Simulation summary

| Compound | Case | Theory | Remark | Result |
|---|---|---|---|---|
| am-InGaZnO<sub>4</sub> | O atom (bonded to 1 In, 1 Ga and 1 Zn; 3.09 Å from the defect) at interstitial H (charge +1; as a hydroxyl; nearest metals Zn at 2.3 Å, In at 2.5 Å, In at 2.6 Å, Ga at 2.8 Å and Zn at 3.0 Å) | r2SCAN | such values missed their lab check; a learned potential made the glass | quadrupole coupling C_Q of ¹⁷O 5.30 MHz; field-gradient asymmetry η 0.81 |
| rutile TiO2 with 1 Al for Ti and 1 Ta for Ti in 8 formula units | lowest arrangement found, (101) film clamped to the lattice of MoO2, space group P1, the ideal rutile cell's axes | PBEsol | the same calculation in r2SCAN+rVV10 missed its lab check; for one orientation of the dopants; r2SCAN+rVV10 missed a lab check of how strain shifts anatase's soft mode; undoped rutile TiO2 comes out much too soft | soft-mode frequency along a 39 cm-1; soft-mode frequency along b 39 cm-1; soft-mode frequency along c 116 cm-1; soft-mode share of the ionic permittivity along a 0.51; soft-mode share of the ionic permittivity along b 0.25; soft-mode share of the ionic permittivity along c 0.17 |